Calculated properties

In3Te2S (space group P-3m1) was studied in MACE-MPA-0 (machine-learned potential), where its average volume per atom equals 28 Å³/atom.